With DFT-PBEsol, we obtain for spinel CdIn2O4 (Fd-3m) (-1.5% biaxial strain in the (001) plane) a strain energy Es of 3.137 meV atom⁻¹ and an avg. in-plane stress (+ = tension) of -2.116 GPa.